First-principles data

1. ordered Al0.5Ga0.5N in P3m1, No. 156, -1.2% [11-20] uniaxial strain: MACE-MPA-0+D3(BJ) (machine-learned potential) volume per atom 11 A^3/atom
2. CeZnPb in P63/mmc, No. 194: SevenNet-l3i5 (machine-learned potential) volume per atom 25 A^3/atom
3. MgHg2Be2Te5 in R3m, No. 160, P = 1 GPa: PET-MAD-S 1.6 (machine-learned potential) volume per atom 29 A^3/atom
4. Fe2Pd2Ni5 in C2/m, No. 12, -1.5% equibiaxial strain in (010): EAM (force field) volume per atom 12 A^3/atom